## O interstitial inside the layer of free-standing monolayer 2H-WSe₂
rev-vdW-DF2 results
remark: such values missed their lab check
E(−/0) - E_VBM: 1.88 eV
E_CBM - E(−/0): -0.28 eV
(0/-1) charge transition level relative to the vacuum level: -3.44 eV

## α-quartz SiO2 (space group P3221), Pt on Si's site, net spin 1 μB at charge +1 and 2 μB at charge 0
DFT (r2SCAN) results
remark: the spin is unsure; this method missed its lab check
E(0/+) - E_VBM: 0.84 eV
E_CBM - E(0/+): 5.76 eV

## Si₂CN₄ (space group Aea2), substitutional B on the N site, on the 8b site with 1 C neighbours at a mean 1.21 Å
DD-RSH-CAM results
E(+/2+) - E_VBM: 2.07 eV
E_CBM - E(+/2+): 5.40 eV
E(0/+) - E_VBM: 3.85 eV
E_CBM - E(0/+): 3.62 eV
E(−/0) - E_VBM: 4.80 eV
E_CBM - E(−/0): 2.67 eV

## alpha-Si₃N₄, Ar in an interstitial position
r²SCAN with HSE06 band edges results
remark: the carriers may be the host's own; a lower state may be missing; a charge may not be stable; the host's gap may be too narrow
E(2−/0) - E_VBM: 5.67 eV
E_CBM - E(2−/0): 0.46 eV